Simulation summary

[r2SCAN] FePd₂Sc in I4/mmm, No. 139: mass density = 8.25 g/cc, decomposition energy (negative if stable) = 203 meV/atom, cohesive energy of the solid = 4.70 eV per atom, D(EF) = 0.53 per eV per atom
[r2SCAN+rVV10] Fe2TeO6 in P321: mass density = 5.82 g/cc, cohesive energy of the solid = 4.75 eV per atom
[r2SCAN] O₂RbSc in P2₁2₁2₁, No. 19: mass density = 3.58 g/cc, decomposition energy (negative if stable) = 24 meV/atom, cohesive energy of the solid = 5.52 eV per atom
[r2SCAN] IrLiSi₂ in Cmcm, No. 63: mass density = 7.41 g/cc, cohesive energy of the solid = 5.05 eV per atom, D(EF) = 0.307 per eV per atom